First-principles data

compound, space group, functional, elastic constant (C16) [GPa]
AgCuCdSiTe4, I-4, r2SCAN+rVV10, -0.3